Calculated properties

Compound  Space group  Case  Functional  Remark  Result
NbRh  Pmma  -  TASK  not checked against measurements; the lattice has imaginary phonons at 295 K in one or more functionals  ballistic conductance per unit area across the (001) plane 0.913 ×10¹⁵ S/m²; ballistic conductance per unit area across the (100) plane 0.704 ×10¹⁵ S/m²; ballistic conductance per unit area across the (010) plane 0.969 ×10¹⁵ S/m²; ballistic conductance per unit area across the (110) plane 0.975 ×10¹⁵ S/m²; ballistic conductance per unit area across the (101) plane 0.903 ×10¹⁵ S/m²; ballistic conductance per unit area across the (011) plane 1.03 ×10¹⁵ S/m²
hexagonal indium nitride (InN)  P63mc, hexagonal  substitutional C on the N site at the (10-10) IDB*, charge state -1  PBEsol on r²SCAN geometries  not checked against measurements  E_seg at the site nearest the fault plane, negative for binding 0.140 eV; segregation energy at the lowest-energy site near the fault (negative = bound) -0.034 eV
a-InGaZnO4 at a low density of 5.53 g/cm³  -  Zn atom (bonded to 3 O and 1 H; to 4 O without the defect; 1.76 Å from the defect) at an O vacancy holding two H (charge 0; as two H on metals; the missing O was bonded to 1 In and 2 Ga; nearest metals Ga at 1.6 Å, In at 2.2 Å, Ga at 2.5 Å, Zn at 2.9 Å and Ga at 3.6 Å)  HSE06 on r²SCAN geometries  such values missed their lab check; a learned potential made the glass; the sign means little, as η is near 1  ⁶⁷Zn quadrupole coupling C_Q (eQV_zz/h) -13.1 MHz
tetragonal Mg2Rh intermetallic  I4/mmm, tetragonal  at the r2SCAN equilibrium geometry  HSE06 + Boltzmann transport with a constant mean free path  not checked against measurements  Δρ⊥/ρ0 (orbital, averaged over three axes, Bλ = 100 T·nm) 0.47 %; Δρ⊥/ρ0 (orbital, averaged over three axes, Bλ = 1000 T·nm) 17 %; longitudinal orbital MR (three-axis average, field × mean free path = 100 T nm) 0.20 %; longitudinal orbital MR (three-axis average, field × mean free path = 1000 T nm) 8.8 %
alpha-quartz SiO2  P3221  As on Si's site next to B on Si's site, charge 0, C1 symmetry, local vibrational mode: the 3rd highest of 3, in a phonon gap  PBEsol at r²SCAN's lattice  its lab check passed, but had no case like this; the structure may be metastable in r2SCAN  harm. freq. 919 cm⁻¹
two-atom system of uncharged P and Ir in free space  -  lowest electronic state found, positive when Ir carries the partial positive charge  scalar-relativistic r²SCAN  -  dipole at 2 Å internuclear separation 0.09 D
a free-standing (-111) film of 8 cation layers cut from monoclinic (P21/c) Hf0.5Zr0.5O2  -  Hf and Zr in alternate planes, with 4 H2O taken up on each face per 44 Å² cell  r²SCAN+rVV10  not checked against measurements; some molecules are loosely bound and turn easily; sensitive to the arrangement of H  average Bader charge per cation in cation layer 1 from the higher-E_vac surface 2.67 e; average Bader charge per cation in cation layer 2 from the higher-E_vac surface 2.67 e; average Bader charge per cation in cation layer 3 from the higher-E_vac surface 2.67 e; average Bader charge per cation in cation layer 4 from the higher-E_vac surface 2.67 e; average Bader charge per cation in cation layer 5 from the higher-E_vac surface 2.66 e; average Bader charge per cation in cation layer 6 from the higher-E_vac surface 2.67 e
surface reaction Ti(NH3)Cl_ads → Ti(NH2)Cl_ads + H_ads on TiN(100), N/Ti termination  -  -  RPBE//rev-vdW-DF2  this method puts whole depositions too far uphill  ΔE of reaction with adsorbates at infinite separation -0.67 eV
interstitial N in a stack of amorphous HfO2 and amorphous SiO2 between TiN(001) electrodes with 1.7 more O per nm²  -  2.1 Å from the electrode's outer plane at interface 1 (with the amorphous HfO2), 8.6×10¹³ per cm²  GGA-PBEsol  one site in one model; the defect moves or rebonds away from this site  electrons donated by the defect to the electrode (Bader) -1.20; Bader charge of the N atom -1.54 e
Zn and Ti co-doped wurtzite Al0.75Sc0.25N (8.33% and 8.33% of cation sites, respectively)  -  fully relaxed, single Al28Sc12Ti4Zn4N48 SQS  r²SCAN+rVV10  -  density (ρ) 3.645 g/cm³; effective polar phonon wavenumber perpendicular to c 599 cm⁻¹; effective polar phonon frequency along c 481 cm⁻¹
diffusion of the Si self-interstitial along the (211) twin boundary in C11b WSi2  -  -  GGA-PBEsol  not checked against measurements  defect segregation energy with respect to bulk WSi2 (negative = bound) -4.44 eV
gas-phase dissociative ionization e⁻ + MgH(OMe) → MgH + OCH3⁺ (rearranged) + 2 e⁻  -  -  PBE0-D3(BJ)//ωB97X-D3(BJ)  not checked against measurements  thermochemical threshold at 0 K 11.22 eV
oxygen impurity at the CSL Σ5 (310)[001] symmetric tilt boundary in fcc copper  -  Γ = 1/0.81 atoms/nm²  r²SCAN  only its sign was checked against measurements  Rice-Wang strengthening energy per solute atom (positive = strengthening, negative = embrittling), solute in its most stable site on either fracture surface -1.12 eV; ΔW_sep (solute at its lowest-energy fracture-surface site) -0.22 J m-2
reaction CoHCl(g) → CoH(g) + Cl(g)  -  -  B2GP-PLYP-D3(BJ)//ωB97X-D3(BJ)  not checked against measurements; spin-contaminated; an electronic state is unsure  bond cleavage energy at 0 K 4.46 eV
Ta(110) with 3.3 Cl/nm² on the terrace  -  etch step *TaCl3 + *Cl → TaCl4(g) (the Ta is an adatom, and takes Cl from the terrace), cell area 1.23 nm²  RPBE//r²SCAN+rVV10  not checked against measurements; the open-shell product is less sure  ΔE_rxn (to separated products) 2.68 eV; product desorption energy, starting from its lowest-energy adsorption mode found 2.49 eV
short-circuited thin-film capacitor of (001)-oriented P4mm BaTiO3 contacted by the RuO2 planes of two SrRuO3(001) electrodes  -  17 cation planes thick, ending in BaO, cubic perovskite SrRuO3 strained to fit the film, abrupt single-domain model, with Ca in place of all the outermost cations at its top interface, polarized toward the top interface  LDA on r²SCAN+rVV10 geometries  not checked against measurements; sensitive to spin; a band edge may be pinned at the Fermi level  electric field across the film thickness (negative when opposing the polarisation) -2.0 MV/cm